Calculated properties

When F5KZr in Immm, orthorhombic is calculated with DFT (PBEsol) (remark: without LO-TO splitting), the highest zone-center phonon is 591 cm-1. We ran DFT (PBEsol) on In2MgO6Si in R3, rhombohedral and found that its volume is 10.4 Å³/atom. We ran LAK on CCsNO in R3m, rhombohedral (remark: doubtful) and found that its hole mass (harmonic mean over directions) is 2.737 m_e. We ran r2SCAN meta-GGA on Al4As2InSb3 in Cm, monoclinic (under uniaxial strain of +1% in the [010] direction) and found that its lowest optical phonon at the zone centre (negative if imaginary) is 46.15 cm⁻¹. When GeTiZr in Ima2, orthorhombic is calculated with r2SCAN meta-GGA, the electron-phonon coupling constant λ is 0.292 and the electrons' mean free path at 300 K is 7.124 nm. We ran r2SCAN meta-GGA on Ba2BiTaO6 in R-3 (at 20 GPa) and found that its change in volume is -10.90 %. When Lu3ScZr2 in P-62m, hexagonal is calculated with r2SCAN meta-GGA (remark: without LO-TO splitting), the highest zone-center phonon is 179 cm-1. When MnS2Sc2Se2 in P1, triclinic is calculated with r2SCAN meta-GGA, the magnetic moment is 0.71 μB/atom. We ran PBE0-1/3 on CdHgSe2 in Cm, monoclinic (at 4 gigapascals) and found that its theoretical smallest direct gap is 1.816 eV. When FeIr3 in P4/mmm, tetragonal is calculated with PBEsol+DMFT, the largest lasting moment of a d shell in the paramagnet is 0.777 μB, the largest instantaneous moment of a d shell is 2.034 μB and the mass enhancement of the quasiparticles is 1.394. We ran DFT-LDA on Ga7As6N in I-4m2 (remark: doubtful: it includes the strain energy of another functional's geometry) and found that its formation energy is -0.26 eV/atom. When NiPt in R-3m, rhombohedral (+2.25% (10-10) biaxial strain) is calculated with r2SCAN meta-GGA, the lattice constant a is 2.681 Å, the lattice constant c is 13.00 Å, the density is 15.33 g/cm³, the mean distance to the nearest neighbour is 2.671 Å, the shortest distance from Ni to its first shell of neighbours is 2.671 Å and the longest distance from Ni to its first shell of neighbours is 2.760 Å. We ran DFT (PBEsol) on Hf3InTi2 in Cmmm, orthorhombic (at 6 gigapascals) and found that its volume is 18.8 Å³/atom. We ran r2SCAN meta-GGA on PbSrTe2 in R-3m, rhombohedral (fixed SrCaTe2 cell) and found that its theoretical smallest direct gap is 1.953 eV. We ran HSE06 hybrid DFT on AlN2Sc in P4/nmm, tetragonal (at 4.5 gigapascals) (remark: without LO-TO splitting) and found that its highest zone-center phonon is 828 cm-1. When arsenopyrite-type AsFeTe (under uniaxial strain of -2% in the [010] direction) is calculated with DFT (PBEsol), the energy relative to the unstrained cell is 6.740 meV/atom and the uniaxial stress, positive in tension is -6.298 GPa.